- a-Al2O3 (7.2 OH/nm²), reaction MoCl5 → MoCl4* + Cl* at a full inhibitor layer of butylphosphonic acid (bound by BuPO3H2 + OH* → PC4H10O3* + H2O; 5.4 per nm²), at a gas pressure of 10 Pa, in a 1.11 nm² simulation cell: transition-state theory on r2SCAN+rVV10 (remark: not checked against measurements; from a constrained structure, not a true saddle; one patch of a glass that a learned potential made; the final products' energy is unknown; the reference layer relaxed to a lower form; the slab has a lower form; with estimated vibrations) log₁₀ of the net reaction rate per surface site (s⁻¹) at 250 °C, side reactions ignored -91.1, log₁₀ of the net reaction rate per surface site (s⁻¹) at 400 °C, side reactions ignored -71.3, log₁₀ of the net reaction rate per surface site (s⁻¹) at 550 °C, side reactions ignored -58.7
- a-SiO2 (4.1 OH/nm²), reaction O-H* + Hf(NMe2)4 → O-Hf(NMe2)3* + HNMe2 (Hf(NMe2)4 = tetrakis(dimethylamido)hafnium) at a full inhibitor layer of butylphosphonic acid (bound by BuPO3H2 + OH* → PC4H10O3* + H2O; 3.4 per nm²), at a gas pressure of 10 Pa, in a 1.45 nm² simulation cell: transition-state theory on optB88-vdW//r2SCAN+rVV10 (remark: not checked against measurements; from a constrained structure, not a true saddle; one patch of a glass that a learned potential made; the final products' energy is unknown; the slab has a lower form; with estimated vibrations) log₁₀ of the net reaction rate per surface site (s⁻¹) at 150 °C, side reactions ignored -50.2, log₁₀ of the net reaction rate per surface site (s⁻¹) at 250 °C, side reactions ignored -41.7, log₁₀ of the net reaction rate per surface site (s⁻¹) at 350 °C, side reactions ignored -35.8
- β-Si3N4(0001) slab carrying 6.0 OH and 6.0 NH surface groups per nm², reaction N-H* + Hf(NMe2)4 → N-Hf(NMe2)3* + HNMe2 (Hf(NMe2)4 = tetrakis(dimethylamido)hafnium) at a full inhibitor layer of bis(dimethylamino)dimethylsilane (bound by SiMe2(NMe2)2 + H* → SiC4H12N* + C2H7N; 2.0 per nm²), at a gas pressure of 10 Pa, in a 1.50 nm² simulation cell: transition-state theory on optB88-vdW//r2SCAN+rVV10 (remark: not checked against measurements; a surface atom is drawn up, over an unknown barrier; from a constrained structure, not a true saddle; other bonds change too; the final products' energy is unknown; the slab has a lower form; with estimated vibrations) log₁₀ of the net reaction rate per surface site (s⁻¹) at 150 °C, side reactions ignored -54.0, log₁₀ of the net reaction rate per surface site (s⁻¹) at 250 °C, side reactions ignored -44.3, log₁₀ of the net reaction rate per surface site (s⁻¹) at 350 °C, side reactions ignored -37.6
- bare ruthenium(0001), reaction Hf(NEtMe)4 → C12H31HfN4* + H* (by C-H scission; Hf(NEtMe)4 = tetrakis(ethylmethylamido)hafnium) at a full inhibitor layer of acetic acid (bound by AcOH → C2H3O2* + ½ H2; 7.6 per nm²), at a gas pressure of 10 Pa, in a 1.57 nm² simulation cell: transition-state theory on r2SCAN+rVV10 (remark: not checked against measurements; from a constrained structure, not a true saddle; the final products' energy is unknown; the inhibitors move aside, over an unknown barrier; with estimated vibrations) log₁₀ of the net reaction rate per surface site (s⁻¹) at 150 °C, side reactions ignored -40.3, log₁₀ of the net reaction rate per surface site (s⁻¹) at 250 °C, side reactions ignored -33.9, log₁₀ of the net reaction rate per surface site (s⁻¹) at 350 °C, side reactions ignored -29.6
- bare tungsten(110), reaction HfCp(NMe2)3 → C11H22HfN3* + H* (by C-H scission; HfCp(NMe2)3 = (cyclopentadienyl)tris(dimethylamido)hafnium) at a full inhibitor layer of ethanethiol (bound by EtSH → C2H5S* + ½ H2; 6.1 per nm²), less one molecule per cell,, at a gas pressure of 10 Pa, in a 1.48 nm² simulation cell: transition-state theory on rev-vdW-DF2//r2SCAN+rVV10 (remark: not checked against measurements; a product has no bond to the surface, and might desorb; assumes that the H is carried off; with estimated vibrations) log₁₀ of the net reaction rate per surface site (s⁻¹) at 150 °C, side reactions ignored -12.3, log₁₀ of the net reaction rate per surface site (s⁻¹) at 250 °C, side reactions ignored -11.3, log₁₀ of the net reaction rate per surface site (s⁻¹) at 350 °C, side reactions ignored -10.6
- bare Cu(111), reaction Ru(tmm)(CO)3 → Ru(tmm)(CO)2* + CO* (Ru(tmm)(CO)3 = tricarbonyl(trimethylenemethane)ruthenium) at a full inhibitor layer of 1-octanethiol (bound by OctSH → C8H17S* + ½ H2; 6.1 per nm²), less one molecule per cell,, 1.48 nm² cell, gas at 10 Pa: transition-state theory on optB88-vdW//r2SCAN+rVV10 (remark: not checked against measurements; a higher saddle may lie on the way; an unconfirmed saddle; the inhibitors move aside, over an unknown barrier; the product can fall back, so it assumes a further step that takes 1 s; with estimated vibrations) log₁₀ of the net reaction rate per surface site (s⁻¹) at 150 °C, side reactions ignored -44.0, log₁₀ of the net reaction rate per surface site (s⁻¹) at 250 °C, side reactions ignored -38.1, log₁₀ of the net reaction rate per surface site (s⁻¹) at 350 °C, side reactions ignored -34.1
- bare TiN(100) surface, reaction HfCp2Me2 → C12H15Hf* + H* (by C-H scission, with the H going to the surface's N; HfCp2Me2 = bis(cyclopentadienyl)dimethylhafnium), at a gas pressure of 10 Pa, in a 1.16 nm² simulation cell: transition-state theory on r2SCAN+rVV10 (remark: this method missed its lab check on sticking probabilities; the product can fall back, so it assumes a further step that takes 1 s; with estimated vibrations) log₁₀ of the net reaction rate per surface site (s⁻¹) at 150 °C, side reactions ignored -10.4, log₁₀ of the net reaction rate per surface site (s⁻¹) at 250 °C, side reactions ignored -10.9, log₁₀ of the net reaction rate per surface site (s⁻¹) at 350 °C, side reactions ignored -11.3, log₁₀ of the net reaction rate per surface site (s⁻¹) at 450 °C, side reactions ignored -11.5
- amorphous HfO2 with 6.7 OH per nm², reaction O-H* + HfCp2Cl2 → O-Hf(C5H5)2Cl* + HCl (HfCp2Cl2 = dichlorobis(cyclopentadienyl)hafnium) at a full inhibitor layer of (dimethylamino)trimethylsilane (bound by SiMe3(NMe2) + H* → SiC3H9* + C2H7N; 2.5 per nm²), 1.19 nm² cell, gas at 10 Pa: transition-state theory on ωB97M-V//r2SCAN+rVV10 (remark: not checked against measurements; one patch of a glass that a learned potential made; with estimated vibrations) log₁₀ of the net reaction rate per surface site (s⁻¹) at 150 °C, side reactions ignored -17.8, log₁₀ of the net reaction rate per surface site (s⁻¹) at 250 °C, side reactions ignored -14.1, log₁₀ of the net reaction rate per surface site (s⁻¹) at 350 °C, side reactions ignored -11.7